Simulation summary

Task: estimate the RPBE//r²SCAN+rVV10 result for the removal of one surface atom as SiCl(g) on Si(110), with one H on each top Si atom, after replacing 9.6 H per nm² by Cl (1.25 nm² cell) (remark: not checked against measurements; an upper bound).
Answer: lowest removal energy found among the sites, with any ligands supplied by the surface 3.28 eV

Q: What does r2SCAN meta-GGA give for a free-standing wire, 2.11 nm across and running along [100], of Al (aluminum) (Fm-3m) (88 atoms per unit cell) (remark: not checked against measurements)?
A: The energy ΔE above the bulk crystalline phase (T = 0 K) is 0.220 eV/atom and the surface excess energy based on nominal area at 0 K is 1.17 J/m².

Task: estimate the transition-state theory on r²SCAN+rVV10 result for the reaction OH* + AcOH → OAc* + H2O (AcOH = acetic acid) on amorphous MoO3 slab with a surface OH density of 4.1 per nm², modeling the native oxide on molybdenum (supercell area 1.46 nm², p_gas = 10 Pa) (remark: not checked against measurements; one patch of a glass that a learned potential made).
Answer: activation energy from the local Arrhenius slope for gaseous product desorption at 250 °C 0.52 eV, base-10 logarithm of the Arrhenius A factor for release of the gaseous product from the surface, in s⁻¹, at 250 °C 16.6 and log10(k_des/s⁻¹) of the gaseous product at 250 °C 11.6

Task: estimate the r²SCAN-D4//PBE0-D3(BJ) result for the gas-phase reaction vtms → Si(CH3)3 + CH2CH (vtms: vinyltrimethylsilane, SiC5H12) (remark: not checked against measurements).
Answer: enthalpy change for the reaction at 298 K 386.4 kJ/mol

Task: estimate the LAK on r²SCAN geometries result for a Zn atom (bonded to 5 O; 1.84 Å from the defect) at an O vacancy (charge 0; the missing O was bonded to 1 In and 3 Zn; nearest metals In at 1.7 Å, Zn at 1.8 Å, Zn at 1.9 Å, Zn at 2.3 Å and Zn at 3.4 Å) in amorphous In-Zn-O with In:Zn = 1:3 (remark: such values missed their lab check; a learned potential made the glass).
Answer: electric quadrupole interaction constant C_Q(⁶⁷Zn) 10.3 MHz

Q: What does rev-vdW-DF2 give for CH2NCH2(ads) → CH2NCH(ads) + H(ads) on CoAl(110) with mixed Al/Co termination?
A: The C-H separation at the saddle point for the dissociating bond is 1.61 Å, the ν‡ (magnitude of the imaginary frequency, fixed slab) is 730 cm^-1, the q_Bader(ads) at the TS is -1.15 e and the ZPE correction to E_a,fwd is -0.15 eV.

Q: What does rev-vdW-DF2 give for the reaction MoO(OH)* → MoO* + OH* on Mo(110) (remark: this method missed its lab check)?
A: The forward activation barrier from the adsorbed reactant is 0.50 eV.

Q: What does r2SCAN meta-GGA give for a Ga atom (bonded to 5 O; 3.92 Å from the defect) at an O vacancy holding two H (charge +2; as one H on metal and a hydroxyl; the missing O was bonded to 3 In and 1 Ga; nearest metals Ga at 1.9 Å, In at 2.3 Å, In at 2.4 Å, In at 2.6 Å and In at 3.5 Å) in low-density a-InGaZnO4 (ρ = 5.53 g/cm³) (remark: not checked against measurements; a learned potential made the glass; includes a lasting rearrangement of the glass; without the cell's charged background, about 0.2 eV higher per unit of positive charge; with the core hole its sign may differ)?
A: The Ga 1s binding energy shift in the initial-state approximation, relative to the Ga mean in the pristine film is 0.08 eV and the initial-state Ga 1s core-level shift (CLS) from the same atom's binding energy in the pristine structure is 0.00 eV.

Task: estimate the HSE06 hybrid DFT result for an N vacancy in a stack of monoclinic ZrO2(010) between TiN(001) electrodes with 5.5 more O per nm² (4.3 Å inside the electrode from interface 1, at a site bonded to 6 Ti, 9.2×10¹³ per cm²) (remark: one site in one model; only its sign was checked against measurements).
Answer: change in the barrier to electrons at the gate electrode (positive when the effective work function goes up) 0.01 eV

Task: estimate the DFT-LDA result for polar orthorhombic (Pca21) HfO2 with Ti on 6.25% of the cation sites (epitaxially strained to the (111) plane of the polar phase at 0% biaxial strain, in its own lowest-energy orientation, single Hf30Ti2O64 SQS) (remark: not checked against measurements).
Answer: total energy relative to the ferroelectric orthorhombic (Pca2_1) film 0.0 meV per formula unit

Q: What does CCSD(T)//ωB97X-D3(BJ) give for the electron-induced heterolytic cleavage SiF3Cl → SiF2Cl⁺ + F⁻ in the gas phase (remark: not checked against measurements)?
A: The minimum energy thermochemically required for the reaction at 0 K is 12.15 eV.

Task: estimate the rev-vdW-DF2 result for bond scission in SiFN(CH3)2* yielding SiN(CH3)2* + F* on hexagonal MoSi2(10-11) terminated by Si atoms (remark: not checked against measurements).
Answer: energy of reaction with all species adsorbed separately 0.16 eV

Q: What does r²SCAN-D4/SMD//B3LYP-D4 give for Si(OH)3–OSiH3 + H3O⁺(aq) (Si–O acid hydrolysis, SiO2 cluster model) (no further explicit waters, etchant at 1 mol/L, associative path) (remark: this method missed its lab check; with so few waters the separated reactants lie too high, so the etchant seems too reactive)?
A: The ΔG‡ at 25 °C (maximum rise in G from the reactants or any prior minimum) is 81.7 kJ/mol and the log₁₀(k_TST/s⁻¹) per bond (25 °C, [etchant] = 1 M) is -1.5.

Task: estimate the harmonic transition-state theory on optB88-vdW//rev-vdW-DF2 result for the reaction P2* → 2 P* on Al/Ir-terminated IrAl(110) (remark: the same calculation in rev-vdW-DF2 missed its lab check on barriers; no saddle, and the path may rise further).
Answer: 300 °C reverse rate constant per site at unit coverages, log10(k/s⁻¹) 11.4

Q: What does scalar-relativistic r²SCAN give for a neutral He atom interacting with a neutral Hf atom in vacuum (lowest electronic state found, head-on collision, vs. center-of-mass energy) (remark: not checked against measurements; lacks spin-orbit coupling, which matters here)?
A: The apsis of the collision at 1 eV is 1.730 Å, the apsis of the collision at 3 eV is 1.450 Å, the apsis of the collision at 10 eV is 1.177 Å, the apsis of the collision at 30 eV is 0.925 Å and the apsis of the collision at 100 eV is 0.662 Å.

Task: estimate the LAK on r²SCAN geometries result for an O atom (bonded to 2 In and 1 Ga; 2.78 Å from the defect) at an O vacancy holding two H (charge 0; as two H on metals; the missing O was bonded to 3 In and 1 Zn; nearest metals In at 2.1 Å, In at 2.2 Å, Zn at 2.3 Å, In at 3.1 Å and In at 3.2 Å) in In-Ga-Zn oxide (amorphous, 10:1:1 metal atomic ratio) (remark: such values missed their lab check; a learned potential made the glass).
Answer: oxygen-17 quadrupolar coupling C_Q 4.15 MHz

Q: What does ωB97M-V//ωB97X-D3(BJ) give for the gas-phase dissociation InMe2(NHMe)⁻ → InMe2 + NHMe⁻ (remark: not checked against measurements)?
A: The dissociation energy (T = 0 K) is 2.75 eV.

Task: estimate the harmonic transition-state theory on r²SCAN+rVV10//rev-vdW-DF2 result for the reaction cyclo[CH(SiI3)CHCHCHCH]* → (Cp)* + SiI3* on Si-terminated TaSi2(10-12) (remark: the same calculation in rev-vdW-DF2 missed its lab check on barriers).
Answer: log10 k_fwd (s⁻¹) at 200 °C 2.3, log10 k_fwd (s⁻¹) at 300 °C 4.5, log10 k_fwd (s⁻¹) at 400 °C 6.0, 300 °C reverse rate constant per site at unit coverages, log10(k/s⁻¹) -2.1 and log10 of the reactive sticking probability at 300 °C -1.5

Q: What does PBEsol + Boltzmann transport with a constant mean free path give for B2 TlY (crystal structure from r2SCAN) (remark: not checked against measurements)?
A: The [ρ(B) − ρ(0)]/ρ(0) (orbital, B ⊥ J, mean of three axes, Bλ = 100 T nm) is 0.77 %, the [ρ(B) − ρ(0)]/ρ(0) (orbital, B ⊥ J, mean of three axes, Bλ = 1000 T nm) is 43 %, the longitudinal Lorentz-force magnetoresistance Δρ/ρ_0 (three-axis mean, B × mean free path = 100 T nm) is 0.40 % and the longitudinal Lorentz-force magnetoresistance Δρ/ρ_0 (three-axis mean, B × mean free path = 1000 T nm) is 18 %.

Q: What does r²SCAN+rVV10 give for a Cl atom (bonded to Si) of intact adsorbed SiHCl3 on 0.25 ML O(fcc)/Ir(111)-(2×2) (at a coverage of 0.98/nm²) (remark: partly dissociated, with a bond stretched by over 18%; at best metastable, as a reacted form is lower)?
A: The bonded Cl–Si distance is 2.12 Å and the height h above the top non-H atom of the adsorbate-free slab is 1.9 Å.

Q: What does RPBE on r²SCAN+rVV10 geometries give for a ferroelectric Pca2_1 Hf0.5Zr0.5O2(111) film sandwiched between Ru(0001) electrodes under short-circuit conditions (6 cation planes thick, ordered alloy, hcp Ru strained to fit the film, abrupt single-domain model, polarization counted from cubic fluorite, with Y in place of all the outermost cations and 1/2 O removed for each outermost cation at its top interface, polarized away from the top interface) (remark: not checked against measurements)?
A: The ΔΦ_Bn (top interface, vs. stoichiometric interface) is 0.68 eV.

Task: estimate the RPBE//r²SCAN+rVV10 result for bis(cyclopentadienyl)ruthenium adsorbed on bare Cu(111) slab (0.88 nm² supercell) (remark: not checked against measurements).
Answer: adsorption energy for molecular (undissociated) adsorption, negative if favorable 0.45 eV

Task: estimate the r²SCAN+rVV10 result for a gain peak (mostly the O-H stretch of hydrogen-bonded OH bonded to Si) in the infrared difference spectrum (after less before, reacting groups only, field normal to the surface, 20 cm-1 line width) of the step O-HfCl3* + NH3 → O-HfCl2(NH2)* + HCl (earlier: HfCl4 binds at O-H and loses Cl as HCl) on α-cristobalite SiO2(101) with 4.9 single silanols per nm² (1.6 nm² cell) (remark: such values missed their lab check in r2SCAN+rVV10; the product may have lower forms).
Answer: wave number (harmonic) 3100 cm^-1

Task: estimate the r²SCAN ΔSCF result for a S substitutional on O in HfZrO4 (HZO) (Pc) (polar orthorhombic phase, Hf and Zr in alternate (001) planes, charge 0, on the O site with 2 Hf at 2.04 to 2.14 Å and 1 Zr at 2.17 Å, atom: Hf with 6 O at 2.06 to 2.24 Å and 1 S at 2.35 Å, 2.4 Å from the defect) (remark: such values missed their lab check, which had only other elements; the frozen core may make Hf's shifts 10 to 20% too large).
Answer: Hf 4f core-level shift relative to the perfect crystal -0.40 eV, Hf 4f initial-state CLS vs. defect-free bulk -0.25 eV and final-state contribution to the Hf 4f core-level shift relative to the perfect crystal -0.15 eV

Q: What does GGA-PBEsol give for Al8Mo3 (C2/m) (remark: not checked against measurements; it has a gap in HSE06, so may be no metal)?
A: The A_FS (sum of spin-up and spin-down) is 0.819 Å⁻², the Fermi velocity averaged over the Fermi surface is 2.28 ×10⁵ m/s and the density of states at the Fermi level is 0.0412 states/(eV atom).

Q: What does rev-vdW-DF2//r²SCAN+rVV10 give for the reaction HfCp(NMe2)3 → Hf(C5H5)(NMe2)2* + NMe2* (HfCp(NMe2)3 = (cyclopentadienyl)tris(dimethylamido)hafnium) at a full inhibitor layer of butylamine (bound by BuNH2 → C4H10N* + ½ H2; 6.1 per nm²) on bare W(110) (1.48 nm² cell) (remark: not checked against measurements; a surface atom is drawn up, over an unknown barrier; from a constrained structure, not a true saddle)?
A: The transition-state level, with the zero of energy at the separated reactants is 10.37 eV, the E_a from the adsorbed state is 10.90 eV and the ΔE_TS = E_TS(with inhibitor) − E_TS(without inhibitor), best site on each surface is 12.75 eV.

Task: estimate the RPBE//rev-vdW-DF2 result for the reaction RuO(cymene)* → RuO* + cymene* on Ru(0001) (cymene: p-cymene) (remark: this method puts whole depositions too far uphill).
Answer: energy of reaction with all species adsorbed separately 0.37 eV

Task: estimate the RPBE result for O at the Ru/Ti coincidence interface (Ru(0001) ∥ Ti(0001)) (1.01 nm² of interface per solute atom, supercell with 16:13 surface cells, rotation angle 13.9°, in-plane strains in Ti of 2.2% and 2.2%) (remark: the same calculation in r2SCAN missed its lab check; an idealized interface, with no sites tried inside the Ti; a lower structure may exist; the conductor would break within itself first).
Answer: Δ(2γ_int) per solute atom in the Rice-Wang model, solute on the Ti fracture surface (negative = embrittling) -1.51 eV

Task: estimate the HSE06 hybrid DFT result for Cd on Al's site in alpha-Al2O3 (R-3c) (in its lowest form at each charge) (remark: the supercell may bias an open shell's anisotropy; not checked against measurements).
Answer: slope of the defect formation energy versus biaxial strain in the (001) plane (tensile positive) for charge state 0 -306 meV/%, strain derivative of the defect formation energy for uniaxial stress along [100] (tensile strain positive), charge state 0, minimum over defect orientations -125 meV/% and highest slope of formation energy vs. tensile strain among defect orientations, uniaxial stress along [100], charge 0 -84 meV/%

Q: What does HSE06 ΔSCF on r²SCAN+rVV10 geometries give for an S atom (bonded to H and C, and to Hf of the surface) of intact adsorbed MeSH on a-HfO2 with OH coverage of 6.7 nm⁻² (at a coverage of 0.84/nm²) (remark: not checked against measurements; one small patch, and a learned potential made the glass)?
A: The core-level S 2p3/2 binding-energy shift (relative to S bonded to H and C in gaseous MeSH) is -0.94 eV.

Task: estimate the ωB97M-V/SMD//B3LYP-D4 with no outer waters result for aqueous-phase [Ru(C2H5O7P2)(OH)(H2O)3]− (octahedral, doublet, ligand bound by 2 phosphoryl O, protonated at alcohol O and phosphoryl O; ligand, in any protonation state: 1-hydroxyethane-1,1-diphosphonate).
Answer: intrinsic atomic orbital (IAO) charge of the Ru atom 1.32 e, intrinsic atomic orbital charge on the 1-hydroxyethane-1,1-diphosphonate ligand -2.20 e, average intrinsic atomic orbital (IAO) charge per coordinated water molecule 0.13 e, IAO partial charge of the OH ligand -0.52 e, maximum hydrogen IAO charge 0.444 e and atomic spin population of ruthenium 0.86

Q: What does B2GP-PLYP-D3(BJ)//ωB97X-D3(BJ) give for the gas-phase ion-pair process e⁻ + HfF3(NH2) → HfF3⁺ + NH2⁻ + e⁻ (remark: not checked against measurements)?
A: The minimum energy thermochemically required for the reaction at 0 K is 12.04 eV.